Compound, Space group, Functional, Result
As2N2Nb3Ta, #8, PET-OMAD-S (machine-learned potential), lowest q = 0 optical phonon frequency ν_opt (minus sign if imaginary) 134.5 cm^-1
GeSbTe4Y, #119, DFT-r2SCAN, average volume per atom 32.5 Å3/atom